Computed values

| Crystal | Case | Functional | Remark | Average Born effective charge of Te along the a axis [e] | bb component of the Born effective charge tensor averaged over Te sites [e] | Mean tellurium Born dynamical charge along c [e] | Average Born effective charge of Ti along the a axis [e] | bb component of the Born effective charge tensor averaged over Ti sites [e] | Mean titanium Born dynamical charge along c [e] |
|---|---|---|---|---|---|---|---|---|---|
| anatase (TiO2)_8 containing 4 substitutional Te at Ti positions | SQS, no configurational averaging, zero stress, space group: P1, axes: ideal anatase cell, a ≤ b | PBEsol on r2SCAN+rVV10 geometries | not checked against measurements; the anatase cell is partly reconstructed; functionals give different forms of the anatase cell | 4.99 | 4.01 | 5.26 | 5.94 | 5.79 | 5.54 |